{"compound": "CaPd8", "space_group": "I4/mmm", "method": "DFT-r2SCAN", "interband ε2 (0.5 eV)": 75, "interband ε2 (0.75 eV)": 50, "interband ε2 (1 eV)": 39, "interband ε2 (1.25 eV)": 29, "interband ε2 (1.5 eV)": 24, "interband ε2 (2 eV)": 17}
{"compound": "CuIr2Ni", "space_group": "P4mm", "method": "DFT-r2SCAN", "interband ε2 (3 eV)": 16, "interband ε2 (5 eV)": 6.1}
{"compound": "AlCo4Y", "space_group": "F-43m", "method": "DFT-r2SCAN", "interband ε2 (3 eV)": 12, "interband ε2 (5 eV)": 9.7}
{"compound": "Y3RhPd2Sn3", "space_group": "P-62m", "method": "DFT-r2SCAN", "interband ε2 (0.5 eV)": 9.2, "interband ε2 (0.75 eV)": 6.9, "interband ε2 (1 eV)": 5.7, "interband ε2 (1.25 eV)": 23, "interband ε2 (1.5 eV)": 25, "interband ε2 (2 eV)": 19}
{"compound": "GaZnPt", "space_group": "Cm", "method": "DFT-r2SCAN", "interband ε2 (3 eV)": 6.3, "interband ε2 (5 eV)": 5.3}
{"compound": "RhSr3C4", "space_group": "C2/m", "method": "DFT-r2SCAN", "interband ε2 (0.5 eV)": 16, "interband ε2 (0.75 eV)": 8.0, "interband ε2 (1 eV)": 3.5, "interband ε2 (1.25 eV)": 2.7, "interband ε2 (1.5 eV)": 4.2, "interband ε2 (2 eV)": 4.9}
{"compound": "Ti3Fe2Ag", "space_group": "P4/mmm", "method": "DFT-r2SCAN", "interband ε2 (3 eV)": 18, "interband ε2 (5 eV)": 8.6}
{"compound": "Ir2MnHf3", "space_group": "P4/mmm", "method": "DFT-r2SCAN", "interband ε2 (0.5 eV)": 21, "interband ε2 (0.75 eV)": 21, "interband ε2 (1 eV)": 18, "interband ε2 (1.25 eV)": 19, "interband ε2 (1.5 eV)": 20, "interband ε2 (2 eV)": 19}
{"compound": "AlZn3Ba3", "space_group": "Cmcm", "method": "DFT-r2SCAN", "interband ε2 (0.5 eV)": 72, "interband ε2 (0.75 eV)": 51, "interband ε2 (1 eV)": 38, "interband ε2 (1.25 eV)": 29, "interband ε2 (1.5 eV)": 22, "interband ε2 (2 eV)": 14}
{"compound": "Ca2Au5Zn5", "space_group": "Pmmm", "method": "DFT-r2SCAN", "interband ε2 (3 eV)": 4.7, "interband ε2 (5 eV)": 6.1}
{"compound": "MgAg6Al", "space_group": "P-6m2", "method": "DFT-r2SCAN", "interband ε2 (3 eV)": 3.9, "interband ε2 (5 eV)": 3.9}
{"compound": "Ga3Au2Mg2", "space_group": "C2/m", "method": "DFT-r2SCAN", "interband ε2 (0.5 eV)": 71, "interband ε2 (0.75 eV)": 55, "interband ε2 (1 eV)": 44, "interband ε2 (1.25 eV)": 38, "interband ε2 (1.5 eV)": 30, "interband ε2 (2 eV)": 26}